DFT results

crystal  symmetry  case  functional  remark  result
monoclinic hafnium oxide  P21/c  Fe_{i} defect, net charge +1, spin state S = 3/2, defect symmetry ~Ci  PBEsol on HSE06 geometries  -  net spin on all the Fe atoms 2.80 electrons; net spin on all the Hf atoms -0.09 electrons; net spin on all the O atoms 0.29 electrons
thermal ABC-type ALD of Mo3Si (A = MoCl4, B = SiCl4, C = H2) on Si-terminated Mo3Si(110)  -  doses: 10 Pa for 2 s then 100 Pa for 10 s then 100 Pa for 10 s, with 5 s purges  a mean-field microkinetic model on rev-vdW-DF2 (worse than guessing on published processes)  this model missed its lab check; self-limited growth, off the film's composition; the amount may depend on the film's assumed reach  net Mo growth per cycle (200 °C) 3.4 atoms/nm²; net Si growth per cycle (200 °C) 0.56 atoms/nm²
wurtzite GaN  P63mc  Cr on Ga's site, charge +1, spin 1, about C3v symmetry, nucleus: Ga with 4 N at 1.94 to 1.99 Å, 3.2 Å from the atom with the most spin, mean of 3 alike  r2SCAN on HSE06 geometries  the isotropic part lacks core polarization; in a test radical the isotropic part was over 25% off the all-electron value  isotropic ⁶⁹Ga hyperfine coupling a 26.5 MHz; axial ⁶⁹Ga hyperfine coupling b (A∥ = a + 2b) 1.59 MHz
reactant complex of the gas-phase reaction HfCp2Cl2 + Si(O)(OSiH3)2 → Hf(OSiCl(OSiH3)2)Cp2Cl  -  singlet; second reactant: a molecular model of a silanone, which is an Si=O; surface modeled: silica  ωB97X-D3(BJ)  -  entropy at 298 K and 1 bar relative to the separated reactants -193.2 J/(mol K); total Hirshfeld charge on the first reactant's atoms 0.40 e